{"formula": "tetragonal Rb2CaCdAs2", "sg": "P-4m2, No. 115", "xc": "HSE06", "calculated smallest valence-to-conduction band separation at the same k-point [eV]": 1.36, "calculated band gap in the presence of spin-orbit coupling [eV]": 1.21}
{"formula": "monoclinic VOF2", "sg": "P21/c, No. 14", "xc": "HSE06", "calculated smallest valence-to-conduction band separation at the same k-point [eV]": 3.69}
{"formula": "C12H18N4O2", "sg": "C2/c", "xc": "HSE06", "calculated smallest valence-to-conduction band separation at the same k-point [eV]": 4.53, "calculated band gap in the presence of spin-orbit coupling [eV]": 4.53}
{"formula": "orthorhombic Ca7CoN6", "sg": "Pbcn, No. 60", "xc": "HSE06", "calculated smallest valence-to-conduction band separation at the same k-point [eV]": 2.00}
{"formula": "rhombohedral Na3PO3S", "sg": "R3c, No. 161", "xc": "HSE06", "calculated smallest valence-to-conduction band separation at the same k-point [eV]": 5.47, "calculated band gap in the presence of spin-orbit coupling [eV]": 5.44}
{"formula": "C20H34N4O4S2", "sg": "P-1", "xc": "HSE06", "calculated smallest valence-to-conduction band separation at the same k-point [eV]": 4.19, "calculated band gap in the presence of spin-orbit coupling [eV]": 4.16}
{"formula": "C12H12N2", "sg": "P-1", "xc": "HSE06", "calculated smallest valence-to-conduction band separation at the same k-point [eV]": 3.95, "calculated band gap in the presence of spin-orbit coupling [eV]": 3.95}
{"formula": "tetragonal NaAgCoBr4", "sg": "I-4, No. 82", "xc": "HSE06", "calculated smallest valence-to-conduction band separation at the same k-point [eV]": 3.66}